DFT results

The band of the bend of OH bonded to Si (the higher in wavenumber of 2 such; 3 modes per cell) at the reacting site after the step O-H* + HfCl4 → O-HfCl3* + HCl on α-quartz SiO$_2$(0001), geminal silanol density 9.7 nm⁻² (1.4 nm² cell) was studied in PBEsol (remark: not checked against measurements; the product may have lower forms; rough, from few k-points), where its absolute IR intensity A per cell (E ∥ surface, both directions summed) equals 180 km/mol.